DFT results

Within DFT-PBE, WSiC2 (space group P63mc) is found to have a density of states within about 0.4 eV of the Fermi energy of 0.452 states/eV per atom. Within DFT-PBE, AgCuNiIn (space group P4/mmm) (1/1 SL) is found to have a density of states within about 0.4 eV of the Fermi energy of 0.485 states/eV per atom.